In-Ga-Zn oxide (amorphous, 2:1:2 metal atomic ratio), In atom (bonded to 5 O; 3.82 Å from the defect) at interstitial H (charge -1; as a hydroxyl; nearest metals Zn at 2.4 Å, Ga at 2.5 Å, Ga at 2.6 Å, In at 2.8 Å and Ga at 2.8 Å) by DFT (r2SCAN) (remark: such values missed their lab check, which had only other elements; a learned potential made the glass; the structure isn't a minimum in HSE06; it may ionize in a larger cell; metals trap two of the electrons, and in HSE06 such forms are almost never as stable as charge +1; includes a lasting rearrangement of the glass) -> quadrupole coupling C_Q of ¹¹⁵In 104 MHz, field-gradient asymmetry η 0.85
gas-phase dissociative electron attachment e⁻ + InH2(tBu) → InH2⁻ + tBu by CCSD(T)//ωB97X-D3(BJ) (remark: not checked against measurements) -> thermochemical threshold energy at 0 K 0.89 eV
InMe3 adsorbed on bare monoclinic HfO2(-111), non-dissociative adsorption, θ = 0.76 nm⁻² by r²SCAN+rVV10 (remark: not checked against measurements) -> adsorption energy (negative if bound) -1.58 eV
antiparallel bilayer of PtSe2 on HfSe2 midway between AbC AcB and AbC BaC stacking, site order bottom to top, uppercase = anion, coherently strained layers by DFT (LDA) (remark: not checked against measurements) -> energy relative to AbC AcB stacking 28.29 meV per unit cell, interlayer spacing between the facing atomic planes 3.009 Å, electrostatic potential step (vacuum above minus below) -56.3 mV